{"compound": "tetragonal FeGaAl", "space_group": "I4mm", "system": "at 6 GPa", "method": "PBE0", "V/N [Å³/atom]": 12.0}
{"compound": "hexagonal BaSrO2", "space_group": "P-6m2", "system": "-1% uniaxial strain along [11-20]", "method": "PBEsol", "strain energy [meV per atom]": 0.626, "axial stress under uniaxial loading (tensile positive) [GPa]": -0.999}